DFT results

Ta2O2(SO4)3 (space group Pna2_1) was studied in r²SCAN, where its electron effective mass along [100] equals 2.1 mₑ and its conduction-band effective mass along b equals 18 mₑ. Within r2SCAN+rVV10, C2H8AgN2O4Re (space group P-1) is found to have a conduction-band effective mass at 19° to the b direction of 6.5 mₑ, a m_e* at 13° from [111] of 9.8 mₑ and a m_e* at 10° from [10−1] of 14 mₑ. Within r²SCAN, CsTl2YF6 (space group R-3) is found to have an electron mass m* in the basal (ab) plane of 0.71 mₑ and an effective electron mass in the c direction of 0.52 mₑ. Within r2SCAN+rVV10, C14H12O2 (space group P-1) is found to have an effective mass m_n* for electrons 19° away from the c axis of 4.6 mₑ, a m_e* at 21° from [10−1] of 6.2 mₑ and an electron effective mass at 8° from the normal to the ac plane of 10 mₑ. Within r2SCAN+rVV10, rubidium trisulfide (Rb2S3) (space group Cmc2_1) is found to have an electron effective mass along [100] of 0.33 mₑ, an effective electron mass in the c direction of 0.69 mₑ and a conduction-band effective mass along b of 3.7 mₑ. Cs3Np3ZrS8 (space group R-3m) was studied in r2SCAN+rVV10, where its electron mass m* in the basal (ab) plane equals 0.30 mₑ and its effective electron mass in the c direction equals 0.99 mₑ. CsRbNaAs (space group P-3m1) was studied in r2SCAN+rVV10, where its electron mass m* in the basal (ab) plane equals 0.17 mₑ and its effective electron mass in the c direction equals 0.23 mₑ. BaAgPdF6 (space group P1) was studied in r²SCAN, where its conduction-band effective mass at 6° to the b direction equals 2.1 mₑ, its electron mass 7° off the a-axis equals 18 mₑ and its electron effective mass at 4° from the normal to the ab plane equals 28 mₑ. C5H8N2O2 (space group Pnma) was studied in r2SCAN+rVV10, where its conduction-band effective mass along b equals 7.3 mₑ, its effective electron mass in the c direction equals 18 mₑ and its electron effective mass along [100] equals 21 mₑ. Within r²SCAN, Pb2GdTaO6 (space group C2/m) is found to have an effective electron mass along a* of 0.25 mₑ, a conduction-band effective mass along b of 0.41 mₑ and an effective electron mass in the c direction of 0.57 mₑ. Within r²SCAN, double perovskite Sr2SmSbO6 is found to have a conduction-band effective mass along b of 0.46 mₑ, a m_e* (⊥ ab) of 0.47 mₑ and an electron effective mass along [100] of 0.49 mₑ. Cs2GeI4 (space group I4/mmm) was studied in r2SCAN+rVV10, where its electron mass m* in the basal (ab) plane equals 0.13 mₑ and its effective electron mass in the c direction equals 18 mₑ. Within r2SCAN+rVV10, LiPuSn2Se4 (space group P2/m) is found to have an electron effective mass along [101] of 3.1 mₑ, a conduction-band effective mass along b of 3.6 mₑ and an electron effective mass along [10−1] of 23 mₑ. SrTaON2 (space group C2/m) was studied in r²SCAN, where its electron effective mass along [100] equals 0.36 mₑ, its conduction-band effective mass along b equals 0.51 mₑ and its m_e* (⊥ ab) equals 38 mₑ. Within r²SCAN, SrThN2 (space group P6_3/mmc) is found to have an electron mass m* in the basal (ab) plane of 0.64 mₑ and an effective electron mass in the c direction of 0.42 mₑ. Within r2SCAN+U, La4MgTi3O12 (space group P-1) is found to have an electron effective mass at 26° from the normal to the ac plane of 3.6 mₑ, a m_e* at 14° from [011] of 4.6 mₑ and an electron mass 17° off the a-axis of 8.6 mₑ. KPaSb2 (space group R-3m) was studied in r2SCAN+rVV10, where its electron mass m* in the basal (ab) plane equals 16 mₑ and its effective electron mass in the c direction equals 6.2 mₑ. Rb3YF7 (space group Cm) was studied in r²SCAN, where its conduction-band effective mass along b equals 6.8 mₑ, its m_e* at 6° from the (100) plane normal equals 7.5 mₑ and its effective mass m_n* for electrons 6° away from the c axis equals 13 mₑ. protactinium tetrachloride (PaCl4) (space group I4_1/a) was studied in r2SCAN+rVV10, where its electron mass m* in the basal (ab) plane equals 13 mₑ and its effective electron mass in the c direction equals 13 mₑ. C8H15NO6 (space group P1) was studied in r2SCAN+rVV10, where its electron effective mass along [100] equals 4.2 mₑ. RbNd(CO3)2 (space group C2/c) was studied in r²SCAN, where its m_e* at 4° from the (100) plane normal equals 0.91 mₑ, its conduction-band effective mass along b equals 1.0 mₑ and its effective mass m_n* for electrons 4° away from the c axis equals 2.8 mₑ. Within r2SCAN+U, CoRhF6 (space group C2) is found to have a conduction-band effective mass along b of 3.0 mₑ, a m_e* at 5° from [10−1] of 3.0 mₑ and a m_e* at 8° from [101] of 6.8 mₑ. Within r²SCAN, PuOF2 (space group C2/c) is found to have an effective mass m_n* for electrons 10° away from the c axis of 5.0 mₑ, a conduction-band effective mass along b of 13 mₑ and a m_e* at 10° from the (100) plane normal of 18 mₑ. MnGa2PuO8 (space group Cmmm) was studied in r²SCAN, where its effective electron mass in the c direction equals 1.4 mₑ, its electron effective mass along [100] equals 1.5 mₑ and its conduction-band effective mass along b equals 3.5 mₑ. Within r²SCAN, Li2YScSe4 (space group P2/m) is found to have a conduction-band effective mass along b of 0.53 mₑ, an effective electron mass in the c direction of 0.58 mₑ and an effective electron mass along a* of 0.89 mₑ. Within r2SCAN+rVV10, Pa2O3Br4 (space group C2/m) is found to have an electron effective mass at 18° from the normal to the ab plane of 10 mₑ, a conduction-band effective mass along b of 30 mₑ and an electron mass 18° off the a-axis of 47 mₑ. Within r2SCAN+U, YAcCr2O8 (space group F222) is found to have an electron effective mass along [100] of 1.9 mₑ, an effective electron mass in the c direction of 19 mₑ and a conduction-band effective mass along b of 23 mₑ. Rb2RaCd2O4 (space group C2/m) was studied in r²SCAN, where its electron effective mass at 20° from the normal to the ab plane equals 0.28 mₑ, its electron effective mass along [10−1] equals 0.54 mₑ and its conduction-band effective mass along b equals 0.56 mₑ. NaAgGa2S4 (space group I-4) was studied in r²SCAN, where its electron mass m* in the basal (ab) plane equals 0.23 mₑ and its effective electron mass in the c direction equals 0.25 mₑ. Within r2SCAN+rVV10, PbEuI4 (space group P2/m) is found to have a conduction-band effective mass along b of 0.27 mₑ, an effective electron mass in the c direction of 0.97 mₑ and an electron effective mass along [100] of 3.8 mₑ. MgZnS2 (space group Pmn2_1) was studied in r²SCAN, where its electron effective mass along [100] equals 0.23 mₑ, its effective electron mass in the c direction equals 0.26 mₑ and its conduction-band effective mass along b equals 0.28 mₑ. MnScF5 (space group C2/c) was studied in r2SCAN+U, where its effective mass m_n* for electrons 2° away from the c axis equals 2.4 mₑ, its conduction-band effective mass along b equals 5.5 mₑ and its m_e* at 2° from the (100) plane normal equals 7.6 mₑ.